Computed values

Crystal  Symmetry  Functional  Ionization potential [eV]
(10-1)-oriented monoclinic diyttrium trisulfide surface  C2/m  r²SCAN  6.2